| formula | space group | system | functional | remark | result |
|---|---|---|---|---|---|
| Sc3Pt2In | P4/mmm | (110) surface, 9.3 Å film | PBEsol | - | work function 3.71 eV |
| Sr2CuF8 | C2/m | - | r²SCAN0 | - | onset of strong absorption (10 per μm) 2.433 eV; reflectance at 589 nm 12.44 %; refractive index at 589 nm 2.090; extinction coefficient at 589 nm 0.005; refractive index at 193 nm 0.475; extinction coefficient at 193 nm 0.087 |
| TaCrGe | - | (101̄0) surface slab, around 12 Å in thickness, indices relative to the ordered structure's axes, outermost Ta exchanged for Nb | HISS | doubtful | work function 4.09 eV |
| Sc4AsSe4 | I4/m | (001) surface, 5.4 Å film | r2SCAN | - | mean distance to the nearest neighbour 2.649 Å; distance between the film's outermost nuclei 3.254 Å; shortest distance between two atoms 2.647 Å |
| Ti₇NbN₈ | R3̄m, no. 166 | H_N (site 2 of 4), 12.5% H doping | r2SCAN | - | lattice constant a 2.995 Å; lattice constant c 59.06 Å; mean distance from the doped site to its 6 nearest neighbours 2.155 Å; change in volume per atom -0.780 % |
| LiCaUF8 | I-4 | - | PBEsol+U+D3(BJ)-ATM | - | calculated gap between filled and empty levels 3.138 eV |
| K₂CaSn₂S₄(100) surface | C2/m, no. 12 | film thickness 19.5 Å | HISS | - | calculated smallest direct gap 1.929 eV |
| Bi₂SbTe | R3̄m, no. 166 | - | r2SCAN | - | calculated band gap 0.00 eV |
| Mo₁₀B₅C | F222, no. 22 | far configuration | HSE06 | doubtful: it includes the strain energy of another functional's geometry | interaction energy of the pair (negative for attraction) -0.032 eV |
| CaLa₂Pd(110) surface | Pnma, no. 62 | film thickness 9.0 Å | vdW-DF3-opt1 | - | density of states within about 0.2 eV of the Fermi level 1.270 states/eV per atom |
| Y₂Sc₂CSn₂(100) surface | I4/mmm, no. 139 | film thickness 11.2 Å | r2SCAN | - | calculated band gap 0.00 eV |
| Pd2CuIn | P3m1 | - | PET-MAD-S 1.6 (machine-learned potential) | - | bulk modulus 123 GPa |
| ScHf₂Al₉ | P4/mmm, no. 123 | Ga_Al (site 4 of 4), 1 of 36 replaced | HSE06 | - | density of states within about 0.4 eV of the Fermi level 0.311 states/eV per atom |
| BaZrO₃ | I4/mcm, no. 140 | C_O (6-fold site), 1 of 24 replaced | r2SCAN | - | substitution energy 8.88 eV |
| δ-YH₂ | - | - | HSE06 | - | calculated band gap 0.00 eV |
| TiTaPtAl3 | Amm2 | - | PBEsol | - | density of states within about 0.4 eV of the Fermi level 0.481 states/eV per atom |
| Y2Ni4ZnAs3 | C222 | - | PBEsol | - | density of states within about 0.4 eV of the Fermi level 0.560 states/eV per atom |
| Mg₂InN | P6₃/mmc, no. 194 | - | PET-OMAD-S (machine-learned potential) | - | energy of formation -0.54 eV/atom |
| ordered Ga₀.₂Al₀.₈As₀.₆Sb₀.₄ | I4̄m2, no. 119 | - | PBEsol | - | bulk modulus 63 GPa |
| Cr₂Ta₂C₃ | C2/m, no. 12 | - | PET-OMat-S (machine-learned potential) | - | shear modulus (Hill average) 148.4 GPa; Young's modulus (Hill average) 366.9 GPa; Poisson's ratio (Hill average) 0.236; longitudinal speed of sound in a polycrystal 6.292 km/s; transverse speed of sound in a polycrystal 3.698 km/s; elastic Debye temperature 549.1 K |
| TiCoAl₅ | P4/mmm, no. 123 | - | HLE17 | - | calculated band gap 0.00 eV |
| Hf₂Nb₄CN₅ | P3m1, no. 156 | - | SCAN+rVV10 | - | density of states within about 0.4 eV of the Fermi level 0.299 states/eV per atom |
| δ-WN | P-6m2 | As substituting for N, 1 in 18 | PBEsol | doubtful | substitution energy 3.47 eV |
| EuC2 | I4/mmm | (100) surface, 3.8 Å film | HISS | doubtful | electron affinity 3.49 eV |